According to LDA against the same structure, rhombohedral ZnIn2S4 (R3m) (compare: structure) has a LDA energy relative to the lower-energy structure reported for its trial of 66 meV atom⁻¹.
At the LDA against the same structure level, rock-salt tin arsenide (compare: structure) shows a LDA energy relative to the lower-energy structure reported for its trial of -57 meV atom⁻¹.
At the LDA against the same structure level, Lu2Pd (I4/mmm) (compare: structure) shows a LDA energy relative to the lower-energy structure reported for its trial of 92 meV atom⁻¹.